{"compound": "amorphous SiO2 surface with an OH density of 4.1 nm⁻²", "system": "dicarbonyl(cyclopentadienyl)(ethyl)ruthenium adsorbed, 1.45 nm² cell, gas at 10 Pa", "method": "transition-state theory on r2SCAN+rVV10", "remark": "not checked against measurements; one patch of a glass that a learned potential made; the slab has a lower form", "log10 of the equilibrium fractional coverage by the intact molecule, ignoring reactions (250 °C)": -5.8}
{"compound": "bare molybdenum(110)", "system": "Mo(CO)6 adsorbed on a full inhibitor layer of trimethylamine (bound by NMe3 → C3H8N* + ½ H2; 3.3 per nm²), less one molecule per cell,, 1.54 nm² cell, gas at 10 Pa", "method": "transition-state theory on optB88-vdW//r2SCAN+rVV10", "remark": "not checked against measurements; with estimated vibrations", "log10 of the equilibrium fractional coverage by the intact molecule, ignoring reactions (250 °C)": -7.9}
{"compound": "a-Si3N4 with an areal density of 4.3 per nm² for NH2 and 4.3 per nm² for NH", "system": "bis(2,4-dimethylpentadienyl)ruthenium adsorbed on a full inhibitor layer of acetic acid (bound by AcOH + NH2* → C2H3O2* + NH3; 4.3 per nm²), 1.16 nm² cell, gas at 10 Pa", "method": "transition-state theory on r2SCAN+rVV10", "remark": "not checked against measurements; one patch of a glass that a learned potential made; the slab has a lower form; with estimated vibrations", "log10 of the equilibrium fractional coverage by the intact molecule, ignoring reactions (250 °C)": -8.1}
{"compound": "bare ruthenium(0001)", "system": "H2O adsorbed on a full inhibitor layer of ethanethiol (bound by EtSH → C2H5S* + ½ H2; 6.3 per nm²), 1.57 nm² cell, gas at 10 Pa", "method": "transition-state theory on r2SCAN+rVV10", "remark": "this method missed its lab check on layers' densities and losses", "log10 of the equilibrium fractional coverage by the intact molecule, ignoring reactions (250 °C)": -9.9}